First-principles data

r2SCAN+D3(BJ) run on Mg₂ScAs₂ [P3̄m1] finished: DOS near E_F (about ±0.2 eV) = 0.434 states/eV per atom
r²SCAN run on H₄Pb₂CuO₄Br₂ [P4mm], keeping the H₄Pb₂CuO₄Cl₂ lattice finished: mean distance to the closest neighbouring atom = 1.510 angstrom, mean first-shell distance at the Br site = 2.435 angstrom
vdW-DF run on rutile VO₂ finished: DOS near E_F (about ±0.2 eV) = 0.501 states/eV per atom, spin polarization near the Fermi level = 99.06 %, largest local spin magnetic moment μ_spin = 1.041 Bohr magnetons
HSE run on Pb₂Mo₂NO₅ [P4/mmm] finished: enthalpy of formation = -1.21 eV per atom
r²SCAN run on LaScOSe₂ [P4/nmm], keeping the LaInOSe₂ lattice finished: average electron effective mass = 0.52 m_0
GGA-PBEsol run on CsSrCaO6I [R3] (remark: doubtful) finished: orientationally averaged effective hole mass (harmonic average) = 3.451 m_0
optB88-vdW run on Rb₂SnClBr₅ [I4mm] finished: average volume per atom = 33.0 A^3/atom
GGA-PBEsol run on scheelite LuVO₄, under uniaxial strain of +0.8% in the [100] direction finished: average electron effective mass = 2.08 m_0
r2SCAN+rVV10 run on L10 TiAl, under uniaxial strain of +0.75% in the [110] direction finished: DOS near E_F (about ±0.2 eV) = 0.806 states/eV per atom, Fermi-surface average of v_F = 4.049 10⁵ m/s, strain-induced change in total energy = 0.364 meV atom⁻¹, uniaxial tensile stress (negative in compression) = 1.101 GPa
r²SCAN run on MnFe11Ir4 [Pm-3m], +1.6% biaxial strain in the (001) plane, other dimensions held finished: calculated energy band gap = 0.00 eV
r²SCAN run on InCoF₆ [R3̄] finished: spin polarization near the Fermi level = -100 %, largest local spin magnetic moment μ_spin = 3.244 Bohr magnetons
r²SCAN run on La2Ir4GeSi3 [P-4m2] finished: unit-cell parameter a = 4.228 angstrom, unit cell dimension c = 9.995 angstrom, calculated density = 11.18 g cm⁻³, mean distance to the closest neighbouring atom = 2.600 angstrom
PET-OMat-S (machine-learned potential) run on Mg₃Pt₃Zn₂ [Immm] finished: enthalpy of formation = -0.68 eV per atom
r2SCAN+D3(BJ) run on VTaCSe₂ [P3m1] finished: DOS near E_F (about ±0.2 eV) = 0.229 states/eV per atom
r²SCAN run on ZrCrCu [P4/nmm] (remark: not the ground state; doubtful) finished: enthalpy of formation = 0.27 eV per atom
OFR2 run on HfSi₃C₂Ge₂ [P4̄m2] finished: DOS near E_F (about ±0.2 eV) = 0.316 states/eV per atom